Computed values

## 1T-HfSe₂
LDA results
remark: without LO-TO splitting
ω_max(Γ): 220 1/cm